formula, space group, system, functional, remark, log10 of the vacancies per host atom needed to trap half of the F (100 °C), log10 of the vacancies per host atom needed to trap half of the F (400 °C), log10 of the vacancies per host atom needed to trap half of the F (800 °C)
vanadium disilicide, "P6222, #180", F bound to the V vacancy, RPBE on rescaled r²SCAN geometries, not checked against measurements, -36.2, -20.5, -13.2
cobalt disilicide, "Fm-3m, #225", F bound to the Co vacancy, RPBE on rescaled r²SCAN geometries, not checked against measurements, -15.8, -8.8, -5.5
hafnium monocarbide, "Fm-3m, #225", F bound to the C vacancy, r2SCAN, not checked against measurements, -66.3, -36.4, -22.5
TaB2, P6/mmm, F trapped at a vacancy of Ta, r2SCAN, "not checked against measurements; the real crystal is probably full of vacancies, unlike this ideal one", -49.5, -27.8, -17.8
Zr, P63/mmc, F trapped at a vacancy, PBEsol on rescaled r²SCAN geometries, not checked against measurements, -8.4, -5.0, -3.4
tungsten disilicide, "I4/mmm, #139", F bound to the W vacancy, r²SCAN+rVV10 on rescaled r²SCAN geometries, not checked against measurements, -63.2, -35.1, -22.0